Calculated properties

compound  symmetry  experimental value  method  formation energy per atom [eV per atom]
rhombohedral Nb₈Li₃Na₅O₂₄  R3  -  DFT (r2SCAN)  -2.75
cubic IrYH₃  Pm3̄m  -  DFT (PBEsol)  -0.55
orthorhombic AuBiO₂  Cmcm  -  DFT (r2SCAN)  -0.61
Au4Hg2Pb  R-3m  -  DFT (r2SCAN)  0.02
monoclinic ScP₅  P2₁/m  -  DFT (r2SCAN)  -0.53
tetragonal sodium alanate  I4̄  NaAlH4 (I41/a): formation enthalpy = -115.5 kJ/mol (298 K)  DFT (r2SCAN)  -0.16
orthorhombic VAg₅S₄Cl₂  Amm2  -  r²SCAN+rVV10  -0.53
hexagonal rhenium trioxide  P6₃22  ReO3 (Pm-3m): formation enthalpy = -146 kcal/mol (large uncertainty, corrected for incomplete combustion, combustion calorimetry)  DFT (r2SCAN)  -1.69
monoclinic Ca₂C₂NCl  P2₁/m  -  DFT (r2SCAN)  -1.13
trigonal Sn₂HgBi₂F₄  P3̄m1  -  DFT (r2SCAN)  -1.37
tetragonal Pd₂Li₃H₂F  I4/mmm  -  DFT (r2SCAN)  -1.00
tetragonal NiLaCaH₅  I4mm  -  DFT (r2SCAN)  -0.56